Simulation summary

La on Hf's site in a stack of monoclinic HfO2(010) between TiN(001) electrodes with 3.7 more O per nm², 8.4 Å from the electrode's outer plane at interface 1, in the monoclinic HfO2, at a site bonded to 7 O, 9.4×10¹³ per cm² | LAK (remark: one site in one model; not checked against measurements) | ΔE<sub>f</sub> at the electrode Fermi energy (reference states: dhcp-La, hcp-Hf): 1.87 eV